Calculated properties

We ran ωB97M-V//r2SCAN+rVV10 on the reaction O-H* + Ru(tmm)(CO)3 → O-Ru(CO)3(tmm·H)* (Ru(tmm)(CO)3 = tricarbonyl(trimethylenemethane)ruthenium) at a full inhibitor layer of aniline (bound by aniline → C6H6N* + H*; 1.4 per nm²) on dried a-SiO<sub>2</sub> with strained, exposed Si sites and 1.4 free OH/nm² (1.45 nm² cell) (remark: not checked against measurements; one patch of a glass that a learned potential made; the slab has a lower form) and found that its adsorbed-product state energy with respect to the isolated reactants is -0.75 eV.
We ran ωB97M-V//r2SCAN+rVV10 on the reaction Ga(CH3)3(g) + NH2* → NH(Ga(CH3)2)* + CH4(g) (exchange with a surface group; the two bonds swap partners) at a surface Ga atom on (0001) surface of GaN, hydrogen-terminated away from the reaction site (H on three top atoms in four, a neighbouring Ga bears H, 1.05 nm² cell) (remark: not checked against measurements; other bonds change too; the surface rearranged as it relaxed) and found that its reaction energy ΔE, separated reactants → separated products is -0.97 eV, its energy of reaction from isolated reactants to adsorbed products, before any product desorbs is -1.15 eV and its desorption energy of the volatile product is 0.17 eV.
When the dissociation of adsorbed MoCl into adsorbed Mo and Cl on Mo(110) with 23.2 preadsorbed B atoms per nm² (1.12 nm² cell) is calculated with rev-vdW-DF2 (remark: this method puts whole depositions too far uphill), the reaction energy E<sub>rxn</sub>, non-interacting separate adsorbates is 1.39 eV.
When the reaction GaMe3 → GaMe2* + Me* (dissociative adsorption) on bare β-Si3N4(0001) (1.50 nm² cell) is calculated with rev-vdW-DF2//r2SCAN+rVV10 (remark: not checked against measurements), the product energy relative to the isolated reactants is -3.72 eV.
We ran HSE06-D3(BJ)//r2SCAN+rVV10 on the reaction [C4H9O3P]H* + Hf(OtBu)4 → [C4H9O3P]Hf(OtBu)3* + tBuOH (Hf(OtBu)4 = tetrakis(tert-butoxo)hafnium) at a full inhibitor layer of butylphosphonic acid (bound by BuPO3H2 + OH* → PC4H10O3* + H2O; 3.3 per nm²), less one molecule per cell, on amorphous HfO<sub>2</sub> with 6.7 OH/nm² (1.19 nm² cell) (remark: not checked against measurements; one patch of a glass that a learned potential made; other bonds change too) and found that its adsorbed-product state energy with respect to the isolated reactants is -1.16 eV and its overall reaction energy, separated reactants to separated products is -0.41 eV.
When the surface reaction CH<sub>3</sub>CCHCCH<sub>2</sub>_ads → CH<sub>3</sub>CCHCCH_ads + H_ads on NiSi(111), Ni/Si termination is calculated with r2SCAN+rVV10//rev-vdW-DF2 (remark: not checked against measurements), the reaction energy E<sub>rxn</sub>, non-interacting separate adsorbates is -0.39 eV.
When the reaction Si-H* + PCl3 → Si-Cl* + PHCl2 on Si(100)-(2×1), with one H on each dimer atom (1.18 nm² cell) is calculated with rev-vdW-DF2//r2SCAN+rVV10 (remark: not checked against measurements), the adsorbed-product state energy with respect to the isolated reactants is -0.82 eV, the overall reaction energy, separated reactants to separated products is -0.53 eV and the ΔE<sub>des</sub> (gaseous product) is 0.29 eV.
We ran optB88-vdW//rev-vdW-DF2 on the reaction RuCp2* + H* → Ru(Cp)* + CpH* on Ru(10-11) (remark: this method puts whole depositions too far uphill) and found that its reaction energy E<sub>rxn</sub>, non-interacting separate adsorbates is -2.37 eV.
We ran rev-vdW-DF2 on the reaction Ta(N(CH3)2)2* + H* → Ta(N(CH3)2)* + HN(CH3)2* on Al-terminated Al3Ta(110) (remark: this method puts whole depositions too far uphill) and found that its reaction energy E<sub>rxn</sub>, non-interacting separate adsorbates is 0.39 eV.
We ran rev-vdW-DF2 on the elementary step W(CH<sub>2</sub>)* + * → W* + CH<sub>2</sub>* on W(110) (remark: this method puts whole depositions too far uphill) and found that its reaction energy E<sub>rxn</sub>, non-interacting separate adsorbates is -0.39 eV.
When Al(C<sub>2</sub>H<sub>5</sub>)Cl* dissociation into AlCl* and C<sub>2</sub>H<sub>5</sub>* on the Al/Sc-terminated Al<sub>3</sub>Sc(111) surface is calculated with RPBE//rev-vdW-DF2 (remark: this method puts whole depositions too far uphill), the reaction energy E<sub>rxn</sub>, non-interacting separate adsorbates is 0.40 eV.
When the decomposition of adsorbed Zn(acac) to adsorbed Zn and adsorbed acac on the (111) surface of rhodium (acac: acetylacetonate) is calculated with RPBE//rev-vdW-DF2 (remark: this method puts whole depositions too far uphill), the reaction energy E<sub>rxn</sub>, non-interacting separate adsorbates is 0.26 eV.